Ge2SeS in Pmc21 was studied in rVV10, where its formation energy per atom equals -0.34 eV/atom.

AlKH2 in Cmcm was studied in DFT-PBEsol, where its formation energy per atom equals -0.19 eV/atom.

Ga3AlAs3N in R3m was studied in DFT-PBEsol, where its formation energy per atom equals -0.22 eV/atom.

Within r²SCAN+D3(BJ), NbLaO4 in P2/c (remark: doubtful: it includes the strain energy of another functional's geometry) is found to have a formation energy per atom of -3.44 eV/atom.

Within r²SCAN+D3(BJ), Al2InSe3 in C2/m is found to have a formation energy per atom of -0.74 eV/atom.

InAgI4 in I-4 was studied in MACE-MPA-0 (machine-learned potential), where its formation energy per atom equals -0.63 eV/atom.

Within DFT (LDA), Ge5SSe4 in C2/m is found to have a formation energy per atom of -0.24 eV/atom.

BiSc6Sb2S3 in C2/m was studied in PET-MAD-S 1.6 (machine-learned potential), where its formation energy per atom equals -1.52 eV/atom.